Calculated properties

KMgAsSe3 (P2_1/m, No. 11) / r²SCAN+rVV10 / distance to the next valence band: 0.19 eV
C13H8CuF3N2Se (C2/m, No. 12) / DFT-HSE06 / theoretical least direct gap: 1.83 eV / theoretical band gap with spin-orbit coupling: 1.82 eV
C16H18ClNO (P-1, No. 2) / r²SCAN+rVV10 / electrons per atom (filled shells, C 2p): 2.8 / band centre from the valence band top (filled shells, C 2p): -5.36 eV / electrons per atom (filled shells, H 1s): 0.7 / band centre from the valence band top (filled shells, H 1s): -5.65 eV / electrons per atom (filled shells, O 2p): 4.6 / band centre from the valence band top (filled shells, O 2p): -4.48 eV
Sr6N3ClF2 (P-3m1) / DFT-HSE06 / theoretical band gap: 2.65 eV
MgMnSnCl6 (P-31c) / r²SCAN+U+rVV10 / sizes of spin moments (with spin-orbit coupling, Mn): 4.48 μB
Fr2CuO2 (I4/mmm, No. 139) / r²SCAN+rVV10 / magnetisation: 0.088 T / spin polarisation at Fermi level: -100 %
HgIn2Te2 (P2_1/m, No. 11) / r²SCAN+rVV10 / states at the Fermi level: 0.35 per eV per atom
Na5GaPb2 (P21/m) / DFT-r2SCAN / nearest neighbours (Ga–Pb): 2.59 Å / nearest neighbours (Na–Pb): 3.08 Å
Pd6InSn (P4/mmm, No. 123) / DFT-r2SCAN / states at the Fermi level per eV per atom of its element (Pd 4d): 0.62 / states at the Fermi level per eV per atom of its element (In 5s): 0.19 / states at the Fermi level per eV per atom of its element (In 5p): 0.18 / states at the Fermi level per eV per atom of its element (Sn 5s): 0.16 / states at the Fermi level per eV per atom of its element (Sn 5p): 0.23
V4CrCo (P4/mmm, No. 123) / DFT-r2SCAN / mean Bader basin volume (V): 11.8 Å³ / mean Bader basin volume (Cr): 13.5 Å³ / mean Bader basin volume (Co): 14.8 Å³
LuScCCl2 (P3m1, No. 156) / DFT-HSE06 / theoretical least direct gap: 1.91 eV / theoretical band gap with spin-orbit coupling: 1.63 eV
FeCo4Ni4 (I4/mmm, No. 139) / DFT-r2SCAN / electrons per atom (filled shells, Fe 3d): 6.7 / band centre from the Fermi level (filled shells, Fe 3d): -3.22 eV / electrons per atom (filled shells, Co 3d): 7.7 / band centre from the Fermi level (filled shells, Co 3d): -2.86 eV / electrons per atom (filled shells, Ni 3d): 8.8 / band centre from the Fermi level (filled shells, Ni 3d): -2.30 eV
La4Se7S (P1, No. 1) / r²SCAN+rVV10 / energy of formation: -2.06 eV/atom
K3Zn2SnF9 (P-3m1, No. 164) / DFT-r2SCAN / electrons per atom (filled shells, Sn 5p): 0.7 / band centre from the valence band top (filled shells, Sn 5p): -5.20 eV / electrons per atom (filled shells, F 2p): 5.7 / band centre from the valence band top (filled shells, F 2p): -4.35 eV
WPd2Pt (P4mm) / DFT-r2SCAN / mean Bader basin volume (W): 13.3 Å³ / mean Bader basin volume (Pd): 15.3 Å³ / mean Bader basin volume (Pt): 16.6 Å³
Y2ScPdGa3Ge2 (Amm2, No. 38) / DFT-r2SCAN / reflectance (450 nm): 56 % / reflectance (550 nm): 50 % / reflectance (633 nm): 53 % / reflectance (650 nm): 53 %
Ca2Co2RhIr2B4 (Fmmm, No. 69) / DFT-r2SCAN / unscreened plasma energy of free electrons: 3.12 eV / least unscreened plasma energy over polarisations: 2.87 eV / lowest plasmon: 15.13 eV / sunlight absorbed by an opaque piece: 50 % / daylight through a 10 nm film: 33 % / width of hyperbolic range: 0.00 eV
CaTi3Bi4 (Fmmm, No. 69) / DFT-r2SCAN / unscreened plasma energy of free electrons: 2.40 eV / least unscreened plasma energy over polarisations: 0.57 eV / lowest plasmon: 15.87 eV / sunlight absorbed by an opaque piece: 47 % / daylight through a 10 nm film: 26 % / width of hyperbolic range: 0.03 eV
Y3Rh7P2 (Cmmm, No. 65) / DFT-r2SCAN / interband ε2 (3 eV): 13 / interband ε2 (5 eV): 7.4
C12H10CdN2O4 (I4_122, No. 98) / r²SCAN + SOC / valence spin splitting: 0.00 meV / conduction spin splitting: 0.00 meV
LaSc2Pd2 (I4/mmm, No. 139) / DFT-r2SCAN / absorption of a small sphere in water (400 to 700 nm): 25 μm²/μm³ / absorption of a small sphere in water (700 to 1350 nm): 6.0 μm²/μm³
BaCeAuSe3 (Cmcm, No. 63) / r²SCAN+rVV10 / field gradient Vzz (Ba): -2.12 ×10²¹ V/m² / field gradient's asymmetry (Ba): 0.71 / quadrupole coupling size (Ba): 12.1 MHz / highest NQR line (Ba): 6.55 MHz
Rb7NbAs4 (Pmn2_1, No. 31) / r²SCAN+rVV10 / mean electron mass: 4.30 m_e
Ti3PtN (R-3c, No. 167) / DFT-r2SCAN / mean Bader charge (Ti): 1.53 e / mean Bader charge (Pt): -2.63 e / mean Bader charge (N): -1.96 e